Computed values

CaV2O4 in Fd-3m / SCAN / total magnetic moment per atom: 0.57 μB/atom
LiIrF$_{6}$ in #166 / PBEsol+SOC / total magnetic moment per atom: 0.11 μB/atom
TiAgCo$_{2}$ in #123 / HSE06 (remark: doubtful) / total magnetic moment per atom: 0.44 μB/atom
KTmS$_{2}$ in #166 / PBEsol / total magnetic moment per atom: 0.50 μB/atom
NbVTi2O8 in C222 / r²SCAN / total magnetic moment per atom: 0.17 μB/atom
NiWO$_{4}$ in #13 / vdW-DF2 / total magnetic moment per atom: 0.33 μB/atom
Gd2AgZn in P4/mmm, +2% biaxial strain in the (001) plane, other dimensions held / PBEsol+U / total magnetic moment per atom: 3.73 μB/atom
VNbTaO$_{6}$ in #102, spins alternating (001) planes / rSCAN / total magnetic moment per atom: 0.00 μB/atom
CrMoN$_{2}$ in #123, at 3 GPa / PBEsol+SOC / total magnetic moment per atom: 0.46 μB/atom
Gd$_{3}$ZrO in #115 / PBEsol+U / total magnetic moment per atom: 0.00 μB/atom
CrPt$_{4}$NiP in #123 / r²SCAN / total magnetic moment per atom: 0.47 μB/atom
Na$_{2}$MnTeO$_{6}$ in #146, spins alternating (10-11) planes / M08-HX / total magnetic moment per atom: 0.00 μB/atom